DFT results

- (0001)-oriented trigonal AlISbZn surface (P-3m1): r2SCAN+rVV10 semilocal ionization energy 4.32 eV, semilocal electron affinity χ = E_vac − E_C 3.38 eV
- Ga2I3 (P21/c), (110) surface, against: Si: band alignment (HSE06, as a correction to r2SCAN+rVV10) HSE06 conduction-band discontinuity ΔE_C at the lowest-energy face with respect to silicon 1.16 eV, hole barrier height from Si (HSE06, most stable facet) 0.71 eV, HSE06 limiting injection barrier from Si 0.71 eV